Computed values

r2SCAN meta-GGA predicts that InNbO4 (space group C2/m) has a vib. free energy (50 K) of 67 meV/atom, a vib. free energy (100 K) of 65 meV/atom, a vib. free energy (200 K) of 56 meV/atom, a vib. free energy (298 K) of 39 meV/atom, a vib. free energy (600 K) of -49 meV/atom and a vib. free energy (1000 K) of -222 meV/atom.
r2SCAN meta-GGA gives BaPt(AsO4)2 (space group P-3) a vib. free energy (50 K) of 72 meV/atom, a vib. free energy (100 K) of 70 meV/atom, a vib. free energy (200 K) of 59 meV/atom, a vib. free energy (298 K) of 41 meV/atom, a vib. free energy (600 K) of -50 meV/atom and a vib. free energy (1000 K) of -223 meV/atom.
r2SCAN meta-GGA predicts that Sr3Al3N5 (space group P-1) has a vib. free energy (50 K) of 70 meV/atom, a vib. free energy (100 K) of 68 meV/atom, a vib. free energy (200 K) of 59 meV/atom, a vib. free energy (298 K) of 43 meV/atom, a vib. free energy (600 K) of -42 meV/atom and a vib. free energy (1000 K) of -209 meV/atom.
r2SCAN meta-GGA predicts that LiYW2O8 (space group P2/c) has a vib. free energy (50 K) of 71 meV/atom, a vib. free energy (100 K) of 69 meV/atom, a vib. free energy (200 K) of 60 meV/atom, a vib. free energy (298 K) of 43 meV/atom, a vib. free energy (600 K) of -43 meV/atom and a vib. free energy (1000 K) of -213 meV/atom.
r2SCAN meta-GGA predicts that BaIrO3 (space group C2/c) has a vib. free energy (50 K) of 51 meV/atom, a vib. free energy (100 K) of 48 meV/atom, a vib. free energy (200 K) of 34 meV/atom, a vib. free energy (298 K) of 11 meV/atom, a vib. free energy (600 K) of -98 meV/atom and a vib. free energy (1000 K) of -300 meV/atom.
r2SCAN meta-GGA predicts that BaSrGeO4 (space group P212121) has a vib. free energy (50 K) of 55 meV/atom, a vib. free energy (100 K) of 52 meV/atom, a vib. free energy (200 K) of 38 meV/atom, a vib. free energy (298 K) of 15 meV/atom, a vib. free energy (600 K) of -93 meV/atom and a vib. free energy (1000 K) of -292 meV/atom.
r²SCAN+rVV10 gives Bi4SnTe7 (space group P-3m1) a vib. free energy (50 K) of 13 meV/atom, a vib. free energy (100 K) of 4 meV/atom, a vib. free energy (200 K) of -31 meV/atom, a vib. free energy (298 K) of -77 meV/atom, a vib. free energy (600 K) of -265 meV/atom and a vib. free energy (1000 K) of -573 meV/atom.
r2SCAN meta-GGA predicts that NbMnGe (space group P-62m) has a vib. free energy (50 K) of 36 meV/atom, a vib. free energy (100 K) of 33 meV/atom, a vib. free energy (200 K) of 18 meV/atom, a vib. free energy (298 K) of -7 meV/atom, a vib. free energy (600 K) of -127 meV/atom and a vib. free energy (1000 K) of -346 meV/atom.
r2SCAN meta-GGA gives skutterudite EuFe4Sb12 a vib. free energy (50 K) of 26 meV/atom, a vib. free energy (100 K) of 22 meV/atom, a vib. free energy (200 K) of -1 meV/atom, a vib. free energy (298 K) of -34 meV/atom, a vib. free energy (600 K) of -179 meV/atom and a vib. free energy (1000 K) of -432 meV/atom.
r2SCAN meta-GGA gives CaHg2 (space group P6/mmm) a vib. free energy (50 K) of 14 meV/atom, a vib. free energy (100 K) of 4 meV/atom, a vib. free energy (200 K) of -32 meV/atom, a vib. free energy (298 K) of -79 meV/atom, a vib. free energy (600 K) of -269 meV/atom and a vib. free energy (1000 K) of -580 meV/atom.
r²SCAN+rVV10 gives alpha-CsCl (space group Pm-3m) a vib. free energy (50 K) of 15 meV/atom, a vib. free energy (100 K) of 6 meV/atom, a vib. free energy (200 K) of -27 meV/atom, a vib. free energy (298 K) of -72 meV/atom, a vib. free energy (600 K) of -255 meV/atom and a vib. free energy (1000 K) of -557 meV/atom.
r²SCAN+rVV10 predicts that ScPSe2S2 (space group P-1) has a vib. free energy (50 K) of 42 meV/atom, a vib. free energy (100 K) of 38 meV/atom, a vib. free energy (200 K) of 22 meV/atom, a vib. free energy (298 K) of -5 meV/atom, a vib. free energy (600 K) of -126 meV/atom and a vib. free energy (1000 K) of -345 meV/atom.